{"compound": "amorphous InGaZnO4 (cooled at 3 K/ps)", "system": "O atom (bonded to 3 In and 1 Ga; 2.60 Å from the defect) at an O vacancy holding one H (charge +1; as H on metal; the missing O was bonded to 2 In, 1 Ga and 1 Zn; nearest metals In at 2.1 Å, Zn at 2.2 Å, Ga at 2.2 Å, In at 2.8 Å and Ga at 3.3 Å)", "method": "HSE06 on r2SCAN geometries", "remark": "such values missed their lab check; a learned potential made the glass; includes a lasting rearrangement of the glass; the sign means little, as η is near 1", "NQCC C_Q for ¹⁷O [MHz]": 3.53}
{"compound": "amorphous In-Ga-Zn oxide (In:Ga:Zn = 2:1:1)", "system": "O atom (bonded to 1 In, 1 Ga and 1 Zn; to 2 In, 1 Ga and 1 Zn without the defect; 2.66 Å from the defect) at an O vacancy (charge 0; the missing O was bonded to 1 In, 1 Ga and 1 Zn; nearest metals Ga at 1.4 Å, In at 1.8 Å, Zn at 2.0 Å, In at 3.6 Å and In at 3.8 Å)", "method": "r²SCAN", "remark": "such values missed their lab check; a learned potential made the glass", "NQCC C_Q for ¹⁷O [MHz]": 4.38, "ηQ": 0.44}